{"formula": "La2TaNbO8", "sg": "C2", "xc": "TPSS", "theoretical VBM–CBM gap [eV]": 4.03}
{"formula": "Ba3FeSn2O9", "sg": "P-3m1", "case": "neutral O interstitial, 30-atom cell", "xc": "DFT-r2SCAN", "total magnetic moment per cell [μ_B]": 8}
{"formula": "LaPd6Te2", "sg": "I4mm", "case": "(100) surface, 4.1 Å film", "xc": "BEEF-vdW", "work function [eV]": 4.23}
{"formula": "InSeF", "sg": "C2/m", "case": "two-dimensional structure, layer count 1", "xc": "HSE06+D3", "theoretical minimum direct energy gap [eV]": 2.952}
{"formula": "AgHgSI", "sg": "P212121", "case": "(010) surface, 7.6 Å film", "xc": "DFT-PBEsol", "electron affinity χ [eV]": 4.05}
{"formula": "Pt8Cu", "sg": "I4/mmm", "case": "Ni-on-Pt substitution (next to 2 Cu and 10 Pt), 4.17% Ni substitution", "xc": "DFT-r2SCAN", "remark": "doubtful", "total magnetic moment per cell [μ_B]": 2.097}
{"formula": "Rb5Co2O4", "sg": "P-1", "case": "Fe-on-Co substitution (3-fold site), 1 out of 8", "xc": "r2SCAN+rVV10", "total magnetic moment per cell [μ_B]": 21, "largest local spin magnetic moment μ_spin [μ_B]": 3.170}
{"formula": "gamma-TiAl", "sg": "P4/mmm", "case": "Fe substituting for Al, 25% Fe", "xc": "DFT (LDA)", "mean density of states in a window of roughly ±0.4 eV centred on EF [states/eV per atom]": 1.107, "spin polarization near EF [%]": -2.33, "total magnetic moment per cell [μ_B]": 0.986, "largest local spin magnetic moment μ_spin [μ_B]": 1.235}
{"formula": "(100) SrInP surface", "sg": "Pnma", "case": "film thickness 11.1 Å", "xc": "DFT-r2SCAN", "average nearest-neighbor distance ⟨dNN⟩ [Å]": 2.669, "z_max − z_min of the slab's atomic positions [Å]": 9.493, "shortest interatomic distance [Å]": 2.447}
{"formula": "trigonal BaSi2", "case": "neutral K in an interstitial position, supercell size: 54 atoms, chemical potential limit: Si-rich", "xc": "DFT-HSE06", "remark": "doubtful: it includes the strain energy of another functional's geometry", "defect formation energy [eV]": 3.63}
{"formula": "(010) InAl3AsSb3 surface", "sg": "Cm", "case": "film thickness 10.8 Å", "xc": "DFT-r2SCAN", "theoretical VBM–CBM gap [eV]": 0.90}
{"formula": "AgAuSn", "sg": "F-43m", "xc": "r2SCAN+D3(BJ)", "mean density of states in a window of roughly ±0.4 eV centred on EF [states/eV per atom]": 0.372}
{"formula": "(110) Pt5Cu surface", "sg": "P4/mmm", "case": "film thickness 5.8 Å", "xc": "r2SCAN+SOC", "remark": "doubtful", "mean density of states in a window of roughly ±0.2 eV centred on EF [states/eV per atom]": 1.359}
{"formula": "Nb5SiAs2", "sg": "I4/mcm", "xc": "DFT-PBEsol", "elastic constant C33 [GPa]": 293.3, "elastic constant C44 [GPa]": 97.08, "isotropic Poisson ratio (VRH)": 0.276, "longitudinal wave velocity of the polycrystalline aggregate [km s⁻¹]": 6.429, "transverse elastic wave velocity in the polycrystal [km s⁻¹]": 3.577, "Debye temperature derived from elastic moduli [K]": 471.3}
{"formula": "rhombohedral LaGaO3", "xc": "DFT-HSE06", "theoretical largest Eg near the Fermi energy [eV]": 5.499, "theoretical gap between the highest occupied and lowest unoccupied levels [eV]": 5.499, "measured": "LaGaO3 (orthorhombic perovskite, Pnma): band gap = 4.4 eV"}
{"formula": "(100) CaPd2InGa surface", "sg": "P4/nmm", "case": "film thickness 6.5 Å", "xc": "DFT-HSE06", "work function [eV]": 3.82}
{"formula": "(001) Au3Sn2Ge2 surface", "sg": "C2/m", "case": "film thickness 18.7 Å", "xc": "DFT-PBEsol", "average nearest-neighbor distance ⟨dNN⟩ [Å]": 2.647, "z_max − z_min of the slab's atomic positions [Å]": 17.37, "shortest interatomic distance [Å]": 2.479}
{"formula": "Zr2TiVS8", "sg": "P2/m", "case": "Cl-on-S substitution (site 4 of 4), 1 out of 16", "xc": "r2SCAN+rVV10", "mean density of states in a window of roughly ±0.4 eV centred on EF [states/eV per atom]": 0.161, "spin polarization near EF [%]": 87.77, "total magnetic moment per cell [μ_B]": 3, "largest local spin magnetic moment μ_spin [μ_B]": 1.654}
{"formula": "Pb3O4", "sg": "P42/mbc", "case": "Pd substituting for Pb (6-fold site), 1 in 12", "xc": "HISS", "theoretical largest Eg near the Fermi energy [eV]": 2.672, "theoretical gap between the highest occupied and lowest unoccupied levels [eV]": 2.672, "measured": "undoped Pb3O4 (red lead, P42/mbc): band gap = 2.14 eV"}
{"formula": "Co2Pt4Ni3", "sg": "C2/m", "xc": "MACE-MPA-0 (machine-learned potential)", "volume [Å^3/atom]": 13.4}
{"formula": "(100) Ag4Cu surface", "sg": "Cmcm", "case": "film thickness 4.0 Å", "xc": "DFT-PBEsol", "work function [eV]": 4.60}
{"formula": "La3Al3Ga2SnO14", "sg": "P321", "xc": "MACE-MPA-0 (machine-learned potential)", "volume [Å^3/atom]": 13.2}
{"formula": "Cu3Sn", "case": "(111) slab, about 9 Å thick, with indium in place of the outermost tin", "xc": "DFT-HSE06", "remark": "doubtful: this k-mesh is coarse for a metal", "work function [eV]": 4.37}
{"formula": "Nb2W2S7Te", "sg": "P3m1", "case": "Sb-on-W substitution (site 2 of 2), 1 out of 6", "xc": "GFN1-xTB (tight binding)", "mean density of states in a window of roughly ±0.4 eV centred on EF [states/eV per atom]": 0.687}